compound, system, method, remark, isotropic ²⁹Si hyperfine coupling a [MHz], axial ²⁹Si hyperfine coupling b (A∥ = a + 2b) [MHz]
4H-CSi, "complex formed by antisite silicon on the carbon sublattice and oxygen at an interstitial site, 4H polytype, charge +1, spin 1/2, on the quasi-cubic site of C, about C1 symmetry, nucleus: Si with 1 O at 1.65 Å and 3 C at 1.85 to 1.86 Å, 2.79 Å from the atom with the most spin", PBEsol on HSE06 geometries, this charge is never the stable one; the isotropic part lacks core polarization, -47.7, -5.97